{"compound": "HfO2(001) (monoclinic, hydroxylated, 7.6 bridging OH/nm²)", "system": "those unreacted O-H bonds that were held in place (2 per cell) around the step O-H* + O-HfCl3* → (O)2HfCl2* + HCl (earlier: HfCl4 binds at O-H and loses Cl as HCl; one surface proton had also moved), computational cell 1.1 nm² in area", "method": "finite-field PBEsol", "remark": "not checked against measurements; each bond is taken as a local mode", "ΣI_IR of their stretches (before the step, E ∥ surface normal) [km/mol]": 40}
{"compound": "(101) surface of low cristobalite (SiO2) carrying 2.4 Me3SiO and 2.4 OH groups per nm²", "system": "those unreacted O-H bonds that were held in place (2 per cell) around the step O-H* + HfCl4 → O-HfCl3* + HCl, computational cell 1.6 nm² in area", "method": "finite-field PBEsol", "remark": "not checked against measurements; one of several forms of this termination; the product may have lower forms; each bond is taken as a local mode", "total IR absorption intensity of these bonds' stretches in the step's product state (E-field along the surface normal) [km/mol]": 11}